| crystal | symmetry | case | theory | result |
|---|---|---|---|---|
| Al2CoIr | P4/mmm, no. 123 | Au replacing Co, 25% Au substitution | DFT (PBEsol) | density of states within about 0.4 eV of the Fermi level 0.374 states/eV per atom; spin polarisation near the Fermi level 6.65 %; net spin moment of the cell 1.664 μB; largest spin moment on one atom 0.561 μB |
| Al2PAs | R3m, no. 160 | - | DFT (PBE) | hole mass (harmonic mean over directions) 0.306 m_e; shear modulus (Hill average) 43.31 GPa; Young's modulus (Hill average) 108.9 GPa; elastic constant C11 140.4 GPa; elastic constant C12 46.06 GPa |
| brucite (MgH2O2) | - | isolated sheet, N = 2 layers | PBE+D3(BJ) | height between the outermost atoms 8.633 Å; mean spacing of the layers 4.622 Å |
| zirconium titanate (ZrTiO4) | P2/c, no. 13 | (001) slab, film thickness 5.1 Å | DFT (PBEsol) | ionization energy 5.98 eV |